optB88-vdW//rev-vdW-DF2 run on dissociation of adsorbed NH₂N into adsorbed NH₂ and N on Ir(100) (remark: not checked against measurements) finished: reaction energy (each species adsorbed separately) = -1.15 eV
r2SCAN+rVV10 run on otherwise Cl-terminated Si(001)-(2×1), reaction InCl3(g) → InCl2* + Cl* (dissociative adsorption) at the two atoms of one dimer (bare Si and bare Si), periodic surface cell, 2.36 nm² (remark: not checked against measurements) finished: reaction energy (from the separated reactants to the product) = -2.92 eV
rev-vdW-DF2 run on adsorbed SiI₃N(C(CH₃)(NCH₃))(CH₃) on the Co/Si-terminated (110) surface of CoSi₂ (remark: this method missed its lab check on binding energies; a lower, chelated state may have been missed; some starts fell apart, so it may be short-lived) finished: harmonic free energy of adsorption at 10 Pa (200 °C) = 0.69 eV, harmonic free energy of adsorption at 10 Pa (300 °C) = 1.04 eV, harmonic free energy of adsorption at 10 Pa (400 °C) = 1.39 eV
a collision-limit estimate on PBE0-D3(BJ) run on gas-phase reaction GaH2Me → GaHMe + H (remark: not checked against measurements) finished: log10 of an upper bound on the high-pressure rate constant in s⁻¹ (200 °C) = -18.9, log10 of an upper bound on the high-pressure rate constant in s⁻¹ (300 °C) = -12.7, log10 of an upper bound on the high-pressure rate constant in s⁻¹ (400 °C) = -8.3
rev-vdW-DF2 run on adsorbate-free Ag(111) surface, ordered monolayer of the carboxylic acid C8H8O2 (R-COOH → RCOO* + ½ H2, R = benzyl), packing density 3.47 molecules/nm², 1 per supercell (remark: this kind of calculation missed its lab check; such tilts were far too large) finished: tilt of the tails from the surface normal = 68 degrees
RPBE ΔSCF on r2SCAN+rVV10 geometries run on bare Ru(0001) slab, C atom (in CH3; bonded to 3 H, and to 3 Ru of the surface) of reacted Pt(MeCp)Me3 (split into C2H6Pt (on Ru), C6H7 (on Ru) and CH3 (on Ru)), adsorption density 0.99 nm⁻² (remark: not checked against measurements; other products may be lower) finished: core-level C 1s binding-energy shift (relative to C bonded to 3 H and Pt in gaseous Pt(MeCp)Me3, after adding the adsorbate-free surface's work function) = -0.13 eV
DFT-LDA run on rutile TiO2 with 1 Sb for Ti and 1 N for O in 16 formula units, lowest arrangement found, stress-free, space group Fmm2, the ideal rutile cell's axes a ≤ b (remark: not checked against measurements) finished: lattice constant a = 4.563 Å, lattice constant b = 4.563 Å, lattice constant c = 2.938 Å, volume per formula unit = 30.59 Å³, largest deviation of a cell angle from 90° = 0.2 degrees
r2SCAN meta-GGA run on amorphous oxide of Ga and Zn in the atomic ratio 2:1, Ga atom (bonded to 4 O; 3.54 Å from the defect) at an O vacancy with one H 3.4 Å away (charge +1; as H on metal; the missing O was bonded to 2 Ga and 1 Zn; the metals nearest to the vacant site are Ga at 1.7 Å, Ga at 2.0 Å, Zn at 2.1 Å, Ga at 3.3 Å and Zn at 3.4 Å) (remark: such values missed their lab check; a learned potential made the glass) finished: quadrupole coupling C_Q of ⁷¹Ga = -20.9 MHz, field-gradient asymmetry η = 0.68
LAK on r2SCAN geometries run on Be-doped cubic BN (F-43m) with 1.56% of the B sites substituted (1.3×10²¹ cm⁻³), non-SOC calculation, ordered array of neutral impurities, host at its undoped r2SCAN lattice constants (remark: not checked against measurements) finished: shift of the valence band edge on doping (aligned at the host's cores) = 0.102 eV, spectral weight kept by the valence band edge = 93 %, share of the valence band edge on Be = 1.5 %, shift of the conduction band edge on doping (aligned at the host's cores) = 0.058 eV, spectral weight kept by the conduction band edge = 99 %, share of the conduction band edge on Be = 0.6 %
r2SCAN meta-GGA run on indium on the arsenic site near the HfO₂/indium-terminated InAs(001) interface, 5.0 Å into the InAs from interface 2, the lower cation-terminated (001) face of InAs against HfO2, at a site bonded to 4 In (remark: one site in one model; includes a wider rearrangement of the stack; the same calculation in HSE06 missed its lab check) finished: effective correlation energy U (charge +2) = 0.21 eV
r2SCAN with HSE06 band edges run on o-hafnia (space group Pca2₁, No. 29), Fe_Hf, best-case growth conditions for incorporation, μ_Fe = -2.59 eV and μ_Hf = -9.15 eV with the elemental standard states as zero (remark: not checked against measurements) finished: formation energy with Fermi level at valence band top (charge +1) = 0.88 eV, formation energy with Fermi level at valence band top (charge 0) = 2.01 eV, formation energy with Fermi level at valence band top (charge -1) = 3.33 eV, formation energy with Fermi level at valence band top (charge -2) = 6.93 eV, formation energy with Fermi level at valence band top (charge -3) = 12.35 eV, formation energy with Fermi level at valence band top (charge -4) = 17.92 eV
DD-PBE0 on HSE06 geometries run on 4H-SiC (space group P63mc), Mo on Si's site, 4H polytype, charge 0, spin 1, on the quasi-cubic site of Si, about C3v symmetry, nucleus: Mo with 4 C at 2.02 to 2.07 Å, part of the defect and with the most spin finished: net spin on the atom (in its Voronoi cell) = 1.524 electrons
DFT-LDA run on polar orthorhombic (Pca21) Hf₀.₅Zr₀.₅O₂, (011)-oriented film at +2% epitaxial strain, biaxial, one Hf₁₆Zr₁₆O₆₄ special quasirandom structure, uniform switching in which polar layers become spacers and vice versa (remark: the same calculation in r2SCAN+rVV10 missed its lab check; real films switch at far lower fields) finished: intrinsic coercive field from the path's steepest slope (forward) = 13.9 MV/cm, intrinsic coercive field from the path's steepest slope (backward) = 14.1 MV/cm
r2SCAN meta-GGA run on amorphous oxide of Ga and Zn in the atomic ratio 1:2, Zn atom (bonded to 4 O; 3.91 Å from the defect) at interstitial H (charge -1; as H on metal; nearest metals Zn at 1.6 Å, Zn at 1.7 Å, Zn at 2.0 Å, Zn at 2.7 Å and Zn at 3.4 Å) (remark: not checked against measurements; a learned potential made the glass; usually not the lowest form at this charge; without the cell's charged background, about 0.2 eV higher per unit of positive charge; with the core hole its sign may differ) finished: initial-state Zn 1s binding-energy shift (relative to its element's mean in the defect-free film) = -0.43 eV, initial-state Zn 1s binding-energy shift (relative to the same atom without the defect) = -0.26 eV
r2SCAN on HSE06 geometries run on A-lanthana, Zr_La, q = 0, S = 1/2, approximate Cs symmetry (remark: this charge is never the stable one) finished: net spin on all the La atoms = 0.29 electrons, net spin on all the O atoms = 0.41 electrons, net spin on all the Zr atoms = 0.29 electrons
r2SCAN+rVV10 on r2SCAN geometries run on interstitial Al in amorphous La₂Hf₂O₇, charge state +1, averaged over cells (remark: not checked against measurements; a learned potential made the glass; charge or spin leaves the guest in some cells; a lower path may be missing) finished: barrier to migrate 10 Å from its lowest site = 2.52 eV
ωB97M-V/C-PCM//B3LYP-D4 run on aqueous cleavage of the Ge-O bond of Ge(GeH3)3-OH (a cluster model of germanium) by F⁻, explicit solvation by 3 further H2O, 1 mol dm⁻³ etchant, by an associative mechanism (remark: this method missed its lab check) finished: Gibbs energy of the product complex relative to the separated reactants (25 °C) = 75.0 kJ/mol
r2SCAN meta-GGA run on In-Ga-Zn oxide (amorphous, 2:3:1 metal atomic ratio), In atom (neighbours O at 2.15, 2.20, 2.21, 2.21 and 2.45 Å; H at 1.83 Å; nearest metal In at 3.00 Å; 1.83 Å from the defect) at an O vacancy holding two H (charge 0; as two H on metals; the missing O was bonded to 1 In and 2 Ga; nearest metals Ga at 1.8 Å, In at 2.2 Å, Ga at 2.4 Å, Ga at 3.4 Å and Ga at 3.8 Å) (remark: such values missed their lab check, which had only other elements; a learned potential made the glass) finished: quadrupole coupling C_Q of ¹¹⁵In = -267 MHz, field-gradient asymmetry η = 0.27
TASK run on an O vacancy near the interface of HfSiO4 on Si(001), 0.8 Å into the amorphous HfSiO4 from interface 1, the upper (001) face of Si against HfSiO4, at a site bonded to 2 Si (remark: one site in one model; a nearby site is lower; a lower state of another sort isn't counted; a lower structure may be missing; the same calculation in HSE06 missed its lab check) finished: effective correlation energy U (charge +1) = -0.78 eV
optB86b-vdW on r2SCAN geometries run on titanium diboride (space group P6/mmm, No. 191), Os impurity, Δμi ≤ 0 and vacancy E_f ≥ 0 as the only bounds on the rich limits, no limits from other compounds (remark: the same calculation in r2SCAN missed its lab check; may not be converged with the cell's size; this route is in doubt) finished: equilibrium activation energy of diffusion by Ti vacancies, from its most stable site (Ti-rich) = 10.20 eV, equilibrium activation energy of diffusion by Ti vacancies, from its most stable site (B-rich) = 6.91 eV
rev-vdW-DF2//r2SCAN+rVV10 run on LaF₃(0001) facet, ligand transfer F* + MoO2Cl2 → Cl* + MoO2FCl, which hands Cl to a top La atom (originally bonded to 9 F), 1.33 nm^2 surface supercell (remark: r2SCAN+rVV10 missed its lab check on barriers; a higher saddle may lie on the way; a lower path may exist; other bonds change too) finished: reverse barrier (from the adsorbed products) = 0.24 eV
r2SCAN meta-GGA run on trinickel silicide (space group Pm-3m, No. 221), vacancy-assisted Hf migration, Hf substituting for Ni together with an Ni vacancy as the initial state, whose lowest-energy solute-vacancy complex places Hf on an Si site (remark: this method missed its lab check; an upper bound) finished: activation energy of diffusion at a fixed vacancy concentration = 0.73 eV
ωB97M-V/C-PCM//B3LYP-D4 run on the aqueous cleavage of the Si-C bond of Si(OSiH3)2(OH)-CH3 (a cluster model of a low-k organosilicate) by HF with H3O⁺, 3 further explicit waters, etchant at 1 mol/L, its parts already together, associative path (remark: this method missed its lab check) finished: Gibbs energy barrier at 25 °C (largest rise from the reactants or any minimum reached first) = 164.9 kJ/mol, log10 of the Eyring rate per bond in s⁻¹ (25 °C, 1 mol/L of preassociated etchant) = -16.1
RPBE run on W at the coherent Rh(111)/Ru(0001) interface, 0.75 nm² of interface per solute atom, supercell with 1:1 surface cells, rotation angle 0°, in-plane strains in Ru of -0.6% and -0.6% (remark: the same calculation in r2SCAN missed its lab check; an idealized interface, with no sites tried inside the Ru; the conductor would break within itself first) finished: Rice-Wang change in the work of separation per solute atom (negative if embrittling) (solute on the Ru fracture surface) = 2.45 eV